C2/c SrGeO3(100) on I4/mcm BaTe2(101), fit 2; r2SCAN+rVV10; work of interfacial separation 0.988 J m⁻²; shortest nearest-neighbor distance across the interface 2.59 Å; interfacial dipole -0.909 eV
LaCuO3 (01-12) on IrGe (001); r2SCAN+rVV10; work of interfacial separation 3.14 J m⁻²; shortest nearest-neighbor distance across the interface 1.82 Å; work function difference (LaCuO3 minus IrGe) 1.61 eV
ThN (100) on cubic PbTiO3 (100); r2SCAN+rVV10 (remark: this method failed a lab check: work of separation); work of interfacial separation 2.52 J m⁻²
Pt (111) on TaSe3 (10-2), lattice match 4; r2SCAN+rVV10; work of interfacial separation 1.29 J m⁻²; shortest nearest-neighbor distance across the interface 2.36 Å; work function difference (Pt minus TaSe3) 0.487 eV
ScNi2 (110) on AlTaO4 (010); r2SCAN+rVV10 (remark: this method failed a lab check: work of separation); work of interfacial separation 1.75 J m⁻²
F-43m GaSb(110) on P63/mmc BN(0001); r2SCAN+rVV10; work of interfacial separation 0.219 J m⁻²; shortest nearest-neighbor distance across the interface 3.59 Å; interfacial dipole 0.206 eV
Nb2O5 (100) on CdAs2 (110); r2SCAN+rVV10; work of interfacial separation 0.556 J m⁻²; shortest nearest-neighbor distance across the interface 2.31 Å; interfacial dipole 0.311 eV
InP (110) on MgWO4 (110); r2SCAN+rVV10; work of interfacial separation 0.492 J m⁻²; shortest nearest-neighbor distance across the interface 2.14 Å; interfacial dipole 0.199 eV
CuAlSe2 (110) on LaGaO3 (100); r2SCAN+rVV10; work of interfacial separation 1.48 J m⁻²; shortest nearest-neighbor distance across the interface 1.77 Å; interfacial dipole 1.53 eV
Na (111) on VB2 (10-11), lattice match 3; r2SCAN+rVV10; work of interfacial separation 1.28 J m⁻²; shortest nearest-neighbor distance across the interface 2.60 Å; work function difference (Na minus VB2) -2.01 eV
Mg (0001) on GaS (0001); r2SCAN+rVV10 (remark: this method failed a lab check: work of separation); work of interfacial separation 0.215 J m⁻²
hexagonal C (0001) on CuAl (11-2); r2SCAN+rVV10; work of interfacial separation 0.407 J m⁻²; shortest nearest-neighbor distance across the interface 2.44 Å; work function difference (C minus CuAl) -0.170 eV
F-43m AlAs(110) on Fm-3m Ba2MgWO6(110); r2SCAN+rVV10; work of interfacial separation 0.967 J m⁻²; shortest nearest-neighbor distance across the interface 1.80 Å; interfacial dipole 1.60 eV
Rb2Se (110) on AlInP2 (112) [zincblende (110)]; r2SCAN+rVV10; work of interfacial separation 0.714 J m⁻²; shortest nearest-neighbor distance across the interface 2.42 Å; interfacial dipole -2.73 eV
CuCrO2 (1-102) on BaHBr (001); r2SCAN+rVV10; work of interfacial separation 0.448 J m⁻²; shortest nearest-neighbor distance across the interface 2.61 Å; interfacial dipole -0.00432 eV
tetragonal MoO2 (001) on cubic TaN (100); r2SCAN+rVV10; work of interfacial separation 2.61 J m⁻²; shortest nearest-neighbor distance across the interface 1.89 Å; work function difference (MoO2 minus TaN) 1.23 eV
I-42d AgAlTe2(101) on P4/nmm LaCuOS(102), fit 2; r2SCAN+rVV10; work of interfacial separation 0.547 J m⁻²; shortest nearest-neighbor distance across the interface 1.73 Å; interfacial dipole 0.585 eV
Al (110) on PbBi2S4 (001), lattice match 3; r2SCAN+rVV10 (remark: this method failed a lab check: work of separation); work of interfacial separation 1.14 J m⁻²
Lu2Ti2O7 (110) on ZnSe (110); r2SCAN+rVV10; work of interfacial separation 0.438 J m⁻²; shortest nearest-neighbor distance across the interface 2.00 Å; interfacial dipole -1.43 eV
Fm-3m LiH(100) on P42/mnm TiO2(100); r2SCAN+rVV10; work of interfacial separation 0.908 J m⁻²; shortest nearest-neighbor distance across the interface 1.79 Å; interfacial dipole -1.71 eV
RbCaF3 (110) on CuInS2 (110); r2SCAN+rVV10; work of interfacial separation 0.700 J m⁻²; shortest nearest-neighbor distance across the interface 2.15 Å; interfacial dipole -1.35 eV
SrTa2O6 (001) on NaI (110); r2SCAN+rVV10; work of interfacial separation 0.618 J m⁻²; shortest nearest-neighbor distance across the interface 2.26 Å; interfacial dipole -0.489 eV
HgCdO2 (11-1) on hexagonal BN (0001); r2SCAN+rVV10; work of interfacial separation 0.417 J m⁻²; shortest nearest-neighbor distance across the interface 1.63 Å; interfacial dipole -0.307 eV
Cr2AlC (0001) on TeO2 (110), lattice match 2; r2SCAN+rVV10 (remark: this method failed a lab check: work of separation); work of interfacial separation 3.17 J m⁻²